## rhombohedral BaTiO₃, cobalt dopant on a barium site (Co_Ba)
r²SCAN results
remark: this charge state isn't settled
on-site magnetic moment of Co in the +2 charge state, integrated over the PAW sphere: 2.18 μ_B
on-site magnetic moment of Co in the 0 charge state, integrated over the PAW sphere: 2.61 μ_B
on-site magnetic moment of Co in the -1 charge state, integrated over the PAW sphere: 2.03 μ_B